alpha-quartz SiO2 in P3221, Tc on Si's site, charge 0, spin 1/2, about C2 symmetry, nucleus: Tc with 4 O at 1.85 to 1.86 Å, part of the defect and with the most spin by r²SCAN on HSE06 geometries (remark: not checked against measurements; the ground state is unsure) -> e²qQ/h of ⁹⁹Tc -7.67 MHz
amorphous In-Zn mixed oxide with a molar In-to-Zn ratio of 2:1, O atom (bonded to 4 In; 3.93 Å from the defect) at interstitial H (charge -1; as H on metal; nearest metals In at 1.8 Å, In at 2.1 Å, In at 2.4 Å, Zn at 3.0 Å and Zn at 3.1 Å) by DFT (r2SCAN) (remark: not checked against measurements; a learned potential made the glass; usually not the lowest form at this charge; without the cell's charged background, about 0.2 eV higher per unit of positive charge; with the core hole its sign may differ) -> initial-state O 1s binding energy relative to the average for oxygen in the defect-free film 0.01 eV, initial-state chemical shift of the O 1s XPS binding energy from the same atom's defect-free value -0.25 eV
alpha-Al2O3, Ca_Al-Zr_Al associate, charge +2, spin 1, about C1 symmetry, nucleus: Ca with 6 O at 2.06 to 2.37 Å, part of the defect, 4.08 Å from the atom with the most spin by r²SCAN on HSE06 geometries (remark: the isotropic part lacks core polarization) -> isotropic ⁴³Ca hyperfine coupling a -11.8 MHz, anisotropic ⁴³Ca hyperfine constant b (A∥ = a + 2b) -1.77 MHz
amorphous phase of In-Ga-Zn-O with 3:2:1 cation stoichiometry, O atom (bonded to 2 In and 1 Ga; 3.62 Å from the defect) at an O vacancy (charge 0; the missing O was bonded to 3 In; nearest metals In at 1.9 Å, In at 1.9 Å, In at 2.5 Å, In at 3.0 Å and Ga at 3.4 Å) by HSE06 on r²SCAN geometries (remark: such values missed their lab check; a learned potential made the glass) -> C_Q(¹⁷O) 5.67 MHz